1. CdSiAsP [No. 24], (012) surface plane: r²SCAN surface energy 0.7 J/m2
2. Rb₂Ti₆O₁₃ (rubidium hexatitanate) [No. 12]: r²SCAN modulus of rigidity (G) 61 GPa, Young's modulus E 158 GPa
3. Na₂HgSiTe₄ [No. 121]: r²SCAN+rVV10 formation enthalpy -0.5 eV per atom
4. NaLa(CO₃)₂ [No. 26], (112) surface plane: r²SCAN surface energy 0.7 J/m2
5. C16 Zr₂Ni [No. 140], (321) surface plane, spin-restricted: r²SCAN surface energy 2.0 J/m2
6. Cu₂NiMn₃O₈ [No. 212]: r²SCAN modulus of rigidity (G) 66 GPa, Young's modulus E 177 GPa
7. TbNi₂P₂ [No. 139], (116) surface plane, spin-restricted: r²SCAN work function φ 3.8 eV
8. LiIr [No. 187], (0001) surface plane, alternative termination: r²SCAN surface energy 1.9 J/m2
9. HgSnF₆ [No. 148]: r²SCAN+rVV10 net magnetic moment μ 0.0 μB/atom
10. La₃B₆C₂N [No. 12], (001) surface plane: the study of adsorption in HSE06 (starting from r²SCAN's structures) energy of oxygen adsorption with the Heyd–Scuseria–Ernzerhof (HSE06) functional -1.955 eV
11. tetragonal moly disilicide: r²SCAN net magnetic moment μ 0.0 μB/atom
12. Ti₇NbS₂₄ [No. 8]: r²SCAN+rVV10 calculated energy gap 0.0 eV